Calculated properties

4H-germanium carbide, uniaxial [0001] strain of -4.5% by r²SCAN → mean ε_trans 0.527 %